Calculated properties

CrF₂ (chromium(II) fluoride) [P2₁/c, no. 14] (under biaxial strain of +2.4% in the (100) plane) was studied in PBE+D3(BJ), where its first-shell F bond distance (max.) equals 2.003 Å and its ε⊥ (normal to the (100) plane) equals -3.451 %.